DFT results

MACE-MPA-0 (machine-learned potential) predicts that In3PAs2 (space group C222, No. 21) has a longitudinal sound velocity v_l (polycrystalline) of 4.193 km/s, a transverse sound velocity v_t of the polycrystalline aggregate of 2.141 km/s and a Debye temperature from elastic constants of 233.5 K.